Calculated properties

compound; space group; functional; result
RhGa5; Cmcm, orthorhombic; DFT-r2SCAN; "states at the Fermi level per eV per atom of its element (Rh 4d) 0.45; states at the Fermi level per eV per atom of its element (Ga 4s) 0.071; states at the Fermi level per eV per atom of its element (Ga 4p) 0.25"
La4AgC; C2/c; DFT-r2SCAN; "states at the Fermi level per eV per atom of its element (La 5d) 0.86; states at the Fermi level per eV per atom of its element (La 4f) 0.092; states at the Fermi level per eV per atom of its element (Ag 4d) 0.045; states at the Fermi level per eV per atom of its element (C 2p) 0.16"
Co2NbGa; Fm-3m; DFT-r2SCAN; "states at the Fermi level per eV per atom of its element (Co 3d) 0.16; states at the Fermi level per eV per atom of its element (Nb 4d) 0.32; states at the Fermi level per eV per atom of its element (Ga 4s) 0.004; states at the Fermi level per eV per atom of its element (Ga 4p) 0.097"
Y3Rh4As4; Immm; DFT-r2SCAN; "states at the Fermi level per eV per atom of its element (Y 4d) 0.33; states at the Fermi level per eV per atom of its element (Rh 4d) 0.50; states at the Fermi level per eV per atom of its element (As 4s) 0.006; states at the Fermi level per eV per atom of its element (As 4p) 0.24"
Sc4PS4; I4/m; DFT-r2SCAN; "states at the Fermi level per eV per atom of its element (Sc 3d) 0.52; states at the Fermi level per eV per atom of its element (P 3p) 0.071; states at the Fermi level per eV per atom of its element (S 3p) 0.044"
MgTi2Se4; C2/m, monoclinic; DFT-r2SCAN; "states at the Fermi level per eV per atom of its element (Ti 3d) 0.70; states at the Fermi level per eV per atom of its element (Se 4p) 0.063"
Sr2AlSn; P21/m, monoclinic; DFT-r2SCAN; "states at the Fermi level per eV per atom of its element (Sr 4d) 0.42; states at the Fermi level per eV per atom of its element (Al 3p) 0.70; states at the Fermi level per eV per atom of its element (Sn 5s) 0.005; states at the Fermi level per eV per atom of its element (Sn 5p) 0.27"
K3Ce3MgS8; R-3m, rhombohedral; r²SCAN+rVV10; "states at the Fermi level per eV per atom of its element (Ce 5d) 0.009; states at the Fermi level per eV per atom of its element (Ce 4f) 4.50; states at the Fermi level per eV per atom of its element (S 3p) 0.005"